According to DFT (r2SCAN), Al6NiSi2 (P-62m, No. 189) has an absorptive part of the interband relative permittivity at 0.5 eV of 56, an absorptive part of the interband relative permittivity at 0.75 eV of 60, an absorptive part of the interband relative permittivity at 1 eV of 48, an absorptive part of the interband relative permittivity at 1.25 eV of 42, an absorptive part of the interband relative permittivity at 1.5 eV of 49 and an absorptive part of the interband relative permittivity at 2 eV of 46.
According to DFT (r2SCAN), AuPt4Ca2Ge3 (P-4m2, No. 115) has an absorptive part of the interband relative permittivity at 0.5 eV of 74, an absorptive part of the interband relative permittivity at 0.75 eV of 44, an absorptive part of the interband relative permittivity at 1 eV of 23, an absorptive part of the interband relative permittivity at 1.25 eV of 22, an absorptive part of the interband relative permittivity at 1.5 eV of 21 and an absorptive part of the interband relative permittivity at 2 eV of 14.
At the DFT (r2SCAN) level, SnNi2La (Pnma, No. 62) shows an absorptive part of the interband relative permittivity at 3 eV of 13 and an absorptive part of the interband relative permittivity at 5 eV of 8.7.
According to DFT (r2SCAN), MnTa3 (P4/mmm, No. 123) has an absorptive part of the interband relative permittivity at 0.5 eV of 46, an absorptive part of the interband relative permittivity at 0.75 eV of 24, an absorptive part of the interband relative permittivity at 1 eV of 20, an absorptive part of the interband relative permittivity at 1.25 eV of 26, an absorptive part of the interband relative permittivity at 1.5 eV of 31 and an absorptive part of the interband relative permittivity at 2 eV of 23.
At the DFT (r2SCAN) level, Zr4MoNi (F-43m) shows an absorptive part of the interband relative permittivity at 3 eV of 18 and an absorptive part of the interband relative permittivity at 5 eV of 11.
According to DFT (r2SCAN), Sn2IrRuSr (P4/nmm, No. 129) has an absorptive part of the interband relative permittivity at 3 eV of 8.1 and an absorptive part of the interband relative permittivity at 5 eV of 5.9.
According to DFT (r2SCAN), PtCoV2 (P4/mmm, No. 123) has an absorptive part of the interband relative permittivity at 3 eV of 25 and an absorptive part of the interband relative permittivity at 5 eV of 6.9.
At the DFT (r2SCAN) level, ZnMg2Ca3 (P4/mmm, No. 123) shows an absorptive part of the interband relative permittivity at 0.5 eV of 41, an absorptive part of the interband relative permittivity at 0.75 eV of 11, an absorptive part of the interband relative permittivity at 1 eV of 5.4, an absorptive part of the interband relative permittivity at 1.25 eV of 7.2, an absorptive part of the interband relative permittivity at 1.5 eV of 10 and an absorptive part of the interband relative permittivity at 2 eV of 9.3.
According to DFT (r2SCAN), Mg2Pt (Pnma) has an absorptive part of the interband relative permittivity at 0.5 eV of 56, an absorptive part of the interband relative permittivity at 0.75 eV of 38, an absorptive part of the interband relative permittivity at 1 eV of 28, an absorptive part of the interband relative permittivity at 1.25 eV of 29, an absorptive part of the interband relative permittivity at 1.5 eV of 26 and an absorptive part of the interband relative permittivity at 2 eV of 14.
According to DFT (r2SCAN), ScPd2Al (P4/mmm) has an absorptive part of the interband relative permittivity at 0.5 eV of 26, an absorptive part of the interband relative permittivity at 0.75 eV of 26, an absorptive part of the interband relative permittivity at 1 eV of 25, an absorptive part of the interband relative permittivity at 1.25 eV of 22, an absorptive part of the interband relative permittivity at 1.5 eV of 13 and an absorptive part of the interband relative permittivity at 2 eV of 6.3.
According to r2SCAN+rVV10, Bi4ScY2La (P2/m, No. 10) has an absorptive part of the interband relative permittivity at 3 eV of 13 and an absorptive part of the interband relative permittivity at 5 eV of 9.1.
According to DFT (r2SCAN), Ba2LuO4 (I4/mmm) has an absorptive part of the interband relative permittivity at 0.5 eV of 7.4, an absorptive part of the interband relative permittivity at 0.75 eV of 3.3, an absorptive part of the interband relative permittivity at 1 eV of 4.5, an absorptive part of the interband relative permittivity at 1.25 eV of 2.0, an absorptive part of the interband relative permittivity at 1.5 eV of 6.2 and an absorptive part of the interband relative permittivity at 2 eV of 0.48.
At the DFT (r2SCAN) level, InTiRu2 (P4/mmm, No. 123) shows an absorptive part of the interband relative permittivity at 0.5 eV of 33, an absorptive part of the interband relative permittivity at 0.75 eV of 15, an absorptive part of the interband relative permittivity at 1 eV of 12, an absorptive part of the interband relative permittivity at 1.25 eV of 12, an absorptive part of the interband relative permittivity at 1.5 eV of 17 and an absorptive part of the interband relative permittivity at 2 eV of 27.
At the DFT (r2SCAN) level, Ir3Rh3W2 (Amm2, No. 38) shows an absorptive part of the interband relative permittivity at 0.5 eV of 62, an absorptive part of the interband relative permittivity at 0.75 eV of 47, an absorptive part of the interband relative permittivity at 1 eV of 35, an absorptive part of the interband relative permittivity at 1.25 eV of 33, an absorptive part of the interband relative permittivity at 1.5 eV of 30 and an absorptive part of the interband relative permittivity at 2 eV of 39.
At the DFT (r2SCAN) level, low-temperature phase BiMn (P63/mmc, No. 194) shows an absorptive part of the interband relative permittivity at 0.5 eV of 55, an absorptive part of the interband relative permittivity at 0.75 eV of 31, an absorptive part of the interband relative permittivity at 1 eV of 18, an absorptive part of the interband relative permittivity at 1.25 eV of 15, an absorptive part of the interband relative permittivity at 1.5 eV of 15 and an absorptive part of the interband relative permittivity at 2 eV of 14.
At the r2SCAN+rVV10 level, Pt2Sr3Sb4 (C2/m, No. 12) shows an absorptive part of the interband relative permittivity at 0.5 eV of 49, an absorptive part of the interband relative permittivity at 0.75 eV of 34, an absorptive part of the interband relative permittivity at 1 eV of 27, an absorptive part of the interband relative permittivity at 1.25 eV of 19, an absorptive part of the interband relative permittivity at 1.5 eV of 16 and an absorptive part of the interband relative permittivity at 2 eV of 11.